DFT results

GGA-PBEsol predicts that a (0001) slab of Pd2TeSe6 (P-31m, trigonal) (thickness t = 9.7 Å) has an average nearest-neighbor distance ⟨d_NN⟩ of 2.560 angstrom, a slab thickness between the outermost nuclei of 7.495 angstrom and a smallest interatomic separation of 2.512 angstrom.
r²SCAN predicts that a (100) slab of Ta8Pt (I4/mmm, tetragonal) (thickness t = 4.8 Å) has an average nearest-neighbor distance ⟨d_NN⟩ of 2.711 angstrom, a slab thickness between the outermost nuclei of 2.887 angstrom and a smallest interatomic separation of 2.692 angstrom.